{"compound": "InP (F-43m) with Te on 3.12% of the P sites (6.1×10²⁰ cm⁻³)", "system": "periodic array of neutral dopants, at the undoped r2SCAN+rVV10 lattice, no spin-orbit coupling", "method": "HSE06 on r²SCAN geometries", "remark": "this method missed its lab check", "band-filling shift of the absorption edge for as many electrons in the rigid bands of the dopant-free host [eV]": 1.084, "optical effective mass of the undoped host in the rigid-band approximation at the same electron concentration [m₀]": 0.268, "unscreened plasma energy of the undoped host in the rigid-band approximation at the same electron concentration [eV]": 1.78}
{"compound": "InGaZnO4 (R3m) with Ti on 4% of the Ga sites (4.9×10²⁰ cm⁻³)", "system": "crystal with Ga and Zn in separate layers, periodic array of neutral dopants, at the undoped r2SCAN lattice, no spin-orbit coupling", "method": "TASK on r²SCAN geometries", "remark": "the same calculation in HSE06 missed its lab check", "band-filling shift of the absorption edge for as many electrons in the rigid bands of the dopant-free host [eV]": 0.721, "optical effective mass of the undoped host in the rigid-band approximation at the same electron concentration [m₀]": 0.369, "unscreened plasma energy of the undoped host in the rigid-band approximation at the same electron concentration [eV]": 1.35}
{"compound": "InAs (F-43m) with Si replacing 3.7% of the In atoms (6.6×10²⁰ cm⁻³)", "system": "periodic impurity array (q = 0), undoped r2SCAN+rVV10 latt. params., w/o SOC", "method": "r2SCAN", "remark": "the same calculation in HSE06 missed its lab check", "band-filling shift of the absorption edge for as many electrons in the rigid bands of the dopant-free host [eV]": 1.449, "optical effective mass of the undoped host in the rigid-band approximation at the same electron concentration [m₀]": 0.239, "unscreened plasma energy of the undoped host in the rigid-band approximation at the same electron concentration [eV]": 1.95}
{"compound": "F-43m phase of GaAs with C-for-As substitution at 6.25% of the As positions (doping level 1.4×10²¹ cm⁻³)", "system": "neutral dopants in a periodic supercell, undoped r2SCAN lattice parameters, without SOC", "method": "TASK on r²SCAN geometries", "remark": "the same calculation in HSE06 missed its lab check", "optical band gap widening of the undoped host with the same number of holes in the rigid-band model [eV]": 0.637, "hole optical mass from rigid-band filling of the pure host to the same carrier concentration [m₀]": 0.425, "unscreened plasma energy E_p for an equal density of holes in the frozen band structure of the undoped crystal [eV]": 2.11}
{"compound": "InP (F-43m) with S on 1.56% of the P sites (3.1×10²⁰ cm⁻³)", "system": "periodic array of neutral dopants, at the undoped r2SCAN+rVV10 lattice, no spin-orbit coupling", "method": "TASK on r²SCAN geometries", "remark": "the same calculation in HSE06 missed its lab check", "band-filling shift of the absorption edge for as many electrons in the rigid bands of the dopant-free host [eV]": 0.712, "optical effective mass of the undoped host in the rigid-band approximation at the same electron concentration [m₀]": 0.267, "unscreened plasma energy of the undoped host in the rigid-band approximation at the same electron concentration [eV]": 1.26}
{"compound": "GaAs (F-43m) with Si replacing 3.7% of the Ga atoms (8.1×10²⁰ cm⁻³)", "system": "neutral dopants in a periodic supercell, undoped r2SCAN lattice parameters, without SOC", "method": "TASK on r²SCAN geometries", "remark": "the same calculation in HSE06 missed its lab check; the sampled k-points may miss some valleys", "blue shift of the absorption edge of the undoped host at the same electron concentration in jellium [eV]": 0.741, "optical effective mass of the undoped host with the same number of electrons added in a jellium background [m₀]": 0.213, "unscreened ħω_p (undoped host, same electron count, jellium background) [eV]": 2.29}
{"compound": "InP (F-43m) with Te replacing 3.7% of the P atoms (7.3×10²⁰ cm⁻³)", "system": "periodic impurity array (q = 0), undoped r2SCAN+rVV10 latt. params., w/o SOC", "method": "LAK on r²SCAN geometries", "remark": "the same calculation in HSE06 missed its lab check", "band-filling shift of the absorption edge for as many electrons in the rigid bands of the dopant-free host [eV]": 0.924, "optical effective mass of the undoped host in the rigid-band approximation at the same electron concentration [m₀]": 0.302, "unscreened plasma energy of the undoped host in the rigid-band approximation at the same electron concentration [eV]": 1.82}
{"compound": "GaAs (F-43m) with Te replacing 1.56% of the As atoms (3.4×10²⁰ cm⁻³)", "system": "neutral dopants in a periodic supercell, undoped r2SCAN lattice parameters, without SOC", "method": "r2SCAN", "remark": "the same calculation in HSE06 missed its lab check; the sampled k-points may miss some valleys", "blue shift of the absorption edge of the undoped host at the same electron concentration in jellium [eV]": 0.663, "optical effective mass of the undoped host with the same number of electrons added in a jellium background [m₀]": 0.176, "unscreened ħω_p (undoped host, same electron count, jellium background) [eV]": 1.64}
{"compound": "InGaZnO4 (R3m) with W on 11.1% of the Zn sites (1.4×10²¹ cm⁻³)", "system": "crystal with Ga and Zn in separate layers, periodic array of neutral dopants, at the undoped r2SCAN lattice, site symmetry m, no spin-orbit coupling", "method": "HSE06 on r²SCAN geometries", "remark": "this method missed its lab check", "band-filling shift of the absorption edge for as many electrons in the rigid bands of the dopant-free host [eV]": 1.902, "optical effective mass of the undoped host in the rigid-band approximation at the same electron concentration [m₀]": 0.619, "unscreened plasma energy of the undoped host in the rigid-band approximation at the same electron concentration [eV]": 2.46}
{"compound": "zinc-doped P6₃mc GaN with 1.39% substitution on the gallium sublattice (6.1×10²⁰ dopant atoms/cm³)", "system": "neutral dopants in a periodic supercell, undoped r2SCAN lattice parameters, without SOC", "method": "r2SCAN", "remark": "the same calculation in HSE06 missed its lab check", "optical band gap widening of the undoped host with the same number of holes in the rigid-band model [eV]": 0.171, "hole optical mass from rigid-band filling of the pure host to the same carrier concentration [m₀]": 1.48, "unscreened plasma energy E_p for an equal density of holes in the frozen band structure of the undoped crystal [eV]": 0.755}
{"compound": "ZnO (P63mc) at a doping level of 2.6×10²¹ cm⁻³ (6.25% substitution of Zn by Sc)", "system": "neutral dopants in a periodic supercell, undoped r2SCAN lattice parameters, without SOC", "method": "LAK on r²SCAN geometries", "remark": "the same calculation in HSE06 missed its lab check", "band-filling shift of the absorption edge for as many electrons in the rigid bands of the dopant-free host [eV]": 1.965, "optical effective mass of the undoped host in the rigid-band approximation at the same electron concentration [m₀]": 0.579, "unscreened plasma energy of the undoped host in the rigid-band approximation at the same electron concentration [eV]": 2.51}
{"compound": "SnO2 (P42/mnm) with Ta on 4.17% of the Sn sites (1.1×10²¹ cm⁻³)", "system": "periodic array of neutral dopants, at the undoped r2SCAN lattice, no spin-orbit coupling", "method": "r2SCAN", "remark": "the same calculation in HSE06 missed its lab check", "band-filling shift of the absorption edge for as many electrons in the rigid bands of the dopant-free host [eV]": 1.486, "optical effective mass of the undoped host in the rigid-band approximation at the same electron concentration [m₀]": 0.405, "unscreened plasma energy of the undoped host in the rigid-band approximation at the same electron concentration [eV]": 1.98}
{"compound": "β-Ga2O3 (C2/m) with 8.33% Ce occupancy of the Ga sublattice (N_Ce = 3.2×10²¹ cm⁻³)", "system": "periodically repeated neutral dopants, site with 6 O neighbors, r2SCAN lattice constants of the pristine host, no SOC", "method": "LAK on r²SCAN geometries", "remark": "the same calculation in HSE06 missed its lab check; dopant states pin the Fermi level, so the carrier count is an estimate", "band-filling shift of the absorption edge for as many electrons in the rigid bands of the dopant-free host [eV]": 0.486, "optical effective mass of the undoped host in the rigid-band approximation at the same electron concentration [m₀]": 0.340, "unscreened plasma energy of the undoped host in the rigid-band approximation at the same electron concentration [eV]": 1.01}
{"compound": "GaAs (F-43m) with Si on 3.7% of the As sites (8.1×10²⁰ cm⁻³)", "system": "periodic array of neutral dopants, at the undoped r2SCAN lattice, no spin-orbit coupling", "method": "LAK on r²SCAN geometries", "remark": "the same calculation in HSE06 missed its lab check", "optical band gap widening of the undoped host with the same number of holes in the rigid-band model [eV]": 0.454, "hole optical mass from rigid-band filling of the pure host to the same carrier concentration [m₀]": 0.431, "unscreened plasma energy E_p for an equal density of holes in the frozen band structure of the undoped crystal [eV]": 1.61}
{"compound": "InP (F-43m) with C on 6.25% of the P sites (1.2×10²¹ cm⁻³)", "system": "periodic array of neutral dopants, at the undoped r2SCAN+rVV10 lattice, no spin-orbit coupling", "method": "HSE06 on r²SCAN geometries", "remark": "this method missed its lab check", "optical band gap widening of the undoped host with the same number of holes in the rigid-band model [eV]": 0.536, "hole optical mass from rigid-band filling of the pure host to the same carrier concentration [m₀]": 0.522, "unscreened plasma energy E_p for an equal density of holes in the frozen band structure of the undoped crystal [eV]": 1.80}
{"compound": "heavily arsenic-doped germanium (Fd-3m, 3.12% of sites substituted, 1.4×10²¹ cm⁻³)", "system": "periodically repeated neutral dopants, lattice constants fixed at the undoped r2SCAN values, no SOC, L-point conduction band edge", "method": "r2SCAN", "remark": "the same calculation in HSE06 missed its lab check; the sampled k-points may miss some valleys", "blue shift of the absorption edge of the undoped host at the same electron concentration in jellium [eV]": 0.621, "optical effective mass of the undoped host with the same number of electrons added in a jellium background [m₀]": 0.201, "unscreened ħω_p (undoped host, same electron count, jellium background) [eV]": 3.06}
{"compound": "Ge (Fd-3m) with Tl on 1.56% of the Ge sites (6.8×10²⁰ cm⁻³)", "system": "periodic array of neutral dopants, at the undoped r2SCAN lattice, no spin-orbit coupling, conduction band edge taken at L", "method": "LAK on r²SCAN geometries", "remark": "the same calculation in HSE06 missed its lab check", "optical band gap widening of the undoped host with the same number of holes in the rigid-band model [eV]": 0.589, "hole optical mass from rigid-band filling of the pure host to the same carrier concentration [m₀]": 0.296, "unscreened plasma energy E_p for an equal density of holes in the frozen band structure of the undoped crystal [eV]": 1.78}
{"compound": "InGaZnO4:Ti (R3m, 11.1% substitution on the Zn site, [Ti] = 1.4×10²¹ cm⁻³)", "system": "crystalline, separate Ga and Zn layers, periodic dopants (q = 0), undoped r2SCAN cell, w/o SOC", "method": "TASK on r²SCAN geometries", "remark": "the same calculation in HSE06 missed its lab check", "band-filling shift of the absorption edge for as many electrons in the rigid bands of the dopant-free host [eV]": 1.265, "optical effective mass of the undoped host in the rigid-band approximation at the same electron concentration [m₀]": 0.476, "unscreened plasma energy of the undoped host in the rigid-band approximation at the same electron concentration [eV]": 1.99}
{"compound": "GaAs (F-43m) with Se on 1.56% of the As sites (3.4×10²⁰ cm⁻³)", "system": "periodic array of neutral dopants, at the undoped r2SCAN lattice, no spin-orbit coupling", "method": "r2SCAN", "remark": "the same calculation in HSE06 missed its lab check; the sampled k-points may miss some valleys", "blue shift of the absorption edge of the undoped host at the same electron concentration in jellium [eV]": 0.663, "optical effective mass of the undoped host with the same number of electrons added in a jellium background [m₀]": 0.176, "unscreened ħω_p (undoped host, same electron count, jellium background) [eV]": 1.64}
{"compound": "InAs (F-43m) with Zn on 3.7% of the In sites (6.6×10²⁰ cm⁻³)", "system": "periodic array of neutral dopants, at the undoped r2SCAN+rVV10 lattice, no spin-orbit coupling", "method": "HSE06 on r²SCAN geometries", "remark": "this method missed its lab check", "absorption-edge blueshift [eV]": 0.399, "hole effective mass from the plasma frequency [m₀]": 0.458, "unscreened plasma energy ħω_p [eV]": 1.41}
{"compound": "Ge (Fd-3m) with B on 0.463% of the Ge sites (2.0×10²⁰ cm⁻³)", "system": "periodic array of neutral dopants, at the undoped r2SCAN lattice, no spin-orbit coupling, conduction band edge taken at L", "method": "r2SCAN", "remark": "the same calculation in HSE06 missed its lab check", "optical band gap widening of the undoped host with the same number of holes in the rigid-band model [eV]": 0.346, "hole optical mass from rigid-band filling of the pure host to the same carrier concentration [m₀]": 0.260, "unscreened plasma energy E_p for an equal density of holes in the frozen band structure of the undoped crystal [eV]": 1.04}
{"compound": "InGaZnO4:Sn (R3m, 11.1% substitution on the In site, [Sn] = 1.4×10²¹ cm⁻³)", "system": "crystalline, separate Ga and Zn layers, periodic dopants (q = 0), undoped r2SCAN cell, w/o SOC", "method": "LAK on r²SCAN geometries", "remark": "the same calculation in HSE06 missed its lab check", "band-filling shift of the absorption edge for as many electrons in the rigid bands of the dopant-free host [eV]": 1.323, "optical effective mass of the undoped host in the rigid-band approximation at the same electron concentration [m₀]": 0.466, "unscreened plasma energy of the undoped host in the rigid-band approximation at the same electron concentration [eV]": 2.01}
{"compound": "sulfur-doped P6₃mc GaN with 2.08% substitution on the nitrogen sublattice (9.2×10²⁰ dopant atoms/cm³)", "system": "neutral dopants in a periodic supercell, undoped r2SCAN lattice parameters, without SOC", "method": "LAK on r²SCAN geometries", "remark": "the same calculation in HSE06 missed its lab check", "band-filling shift of the absorption edge for as many electrons in the rigid bands of the dopant-free host [eV]": 1.290, "optical effective mass of the undoped host in the rigid-band approximation at the same electron concentration [m₀]": 0.420, "unscreened plasma energy of the undoped host in the rigid-band approximation at the same electron concentration [eV]": 1.73}
{"compound": "InP (F-43m) with Cd replacing 3.12% of the In atoms (6.1×10²⁰ cm⁻³)", "system": "periodic impurity array (q = 0), undoped r2SCAN+rVV10 latt. params., w/o SOC", "method": "LAK on r²SCAN geometries", "remark": "the same calculation in HSE06 missed its lab check", "absorption-edge blueshift [eV]": 0.280, "hole effective mass from the plasma frequency [m₀]": 0.560, "unscreened plasma energy ħω_p [eV]": 1.23}
{"compound": "c-Ge (Fd-3m) at a substitutional As doping level of 2.0×10²⁰ cm⁻³ (atomic fraction 0.463%)", "system": "periodically repeated neutral dopants, lattice constants fixed at the undoped r2SCAN values, no SOC, L-point conduction band edge", "method": "LAK on r²SCAN geometries", "remark": "the same calculation in HSE06 missed its lab check; the sampled k-points may miss some valleys", "blue shift of the absorption edge of the undoped host at the same electron concentration in jellium [eV]": 0.168, "optical effective mass of the undoped host with the same number of electrons added in a jellium background [m₀]": 0.151, "unscreened ħω_p (undoped host, same electron count, jellium background) [eV]": 1.36}
{"compound": "SnO2 (P42/mnm) with a substitutional phosphorus concentration of 1.1×10²¹ cm⁻³ (4.17% of the tin positions)", "system": "neutral dopants in a periodic supercell, undoped r2SCAN lattice parameters, without SOC", "method": "r2SCAN", "remark": "the same calculation in HSE06 missed its lab check", "band-filling shift of the absorption edge for as many electrons in the rigid bands of the dopant-free host [eV]": 1.486, "optical effective mass of the undoped host in the rigid-band approximation at the same electron concentration [m₀]": 0.405, "unscreened plasma energy of the undoped host in the rigid-band approximation at the same electron concentration [eV]": 1.98}
{"compound": "InAs (F-43m) with S replacing 3.12% of the As atoms (5.6×10²⁰ cm⁻³)", "system": "periodic impurity array (q = 0), undoped r2SCAN+rVV10 latt. params., w/o SOC", "method": "TASK on r²SCAN geometries", "remark": "the same calculation in HSE06 missed its lab check", "band-filling shift of the absorption edge for as many electrons in the rigid bands of the dopant-free host [eV]": 1.381, "optical effective mass of the undoped host in the rigid-band approximation at the same electron concentration [m₀]": 0.263, "unscreened plasma energy of the undoped host in the rigid-band approximation at the same electron concentration [eV]": 1.71}
{"compound": "InAs (F-43m) with Zn replacing 3.12% of the In atoms (5.6×10²⁰ cm⁻³)", "system": "periodic impurity array (q = 0), undoped r2SCAN+rVV10 latt. params., w/o SOC", "method": "LAK on r²SCAN geometries", "remark": "the same calculation in HSE06 missed its lab check", "absorption-edge blueshift [eV]": 0.343, "hole effective mass from the plasma frequency [m₀]": 0.496, "unscreened plasma energy ħω_p [eV]": 1.24}
{"compound": "F-43m phase of GaAs with Si-for-As substitution at 6.25% of the As positions (doping level 1.4×10²¹ cm⁻³)", "system": "neutral dopants in a periodic supercell, undoped r2SCAN lattice parameters, without SOC", "method": "HSE06 on r²SCAN geometries", "remark": "this method missed its lab check", "absorption-edge blueshift [eV]": 0.627, "hole effective mass from the plasma frequency [m₀]": 0.416, "unscreened plasma energy ħω_p [eV]": 2.13}
{"compound": "GaAs (F-43m) with Zn replacing 1.56% of the Ga atoms (3.4×10²⁰ cm⁻³)", "system": "neutral dopants in a periodic supercell, undoped r2SCAN lattice parameters, without SOC", "method": "LAK on r²SCAN geometries", "remark": "the same calculation in HSE06 missed its lab check", "optical band gap widening of the undoped host with the same number of holes in the rigid-band model [eV]": 0.281, "hole optical mass from rigid-band filling of the pure host to the same carrier concentration [m₀]": 0.410, "unscreened plasma energy E_p for an equal density of holes in the frozen band structure of the undoped crystal [eV]": 1.07}
{"compound": "c-Ge (Fd-3m) at a substitutional Ga doping level of 2.0×10²⁰ cm⁻³ (atomic fraction 0.463%)", "system": "periodically repeated neutral dopants, lattice constants fixed at the undoped r2SCAN values, no SOC, L-point conduction band edge", "method": "r2SCAN", "remark": "the same calculation in HSE06 missed its lab check", "absorption-edge blueshift [eV]": 0.333, "hole effective mass from the plasma frequency [m₀]": 0.260, "unscreened plasma energy ħω_p [eV]": 1.04}
{"compound": "InAs (F-43m) with Be replacing 3.12% of the In atoms (5.6×10²⁰ cm⁻³)", "system": "periodic impurity array (q = 0), undoped r2SCAN+rVV10 latt. params., w/o SOC", "method": "TASK on r²SCAN geometries", "remark": "the same calculation in HSE06 missed its lab check", "absorption-edge blueshift [eV]": 0.391, "hole effective mass from the plasma frequency [m₀]": 0.473, "unscreened plasma energy ħω_p [eV]": 1.27}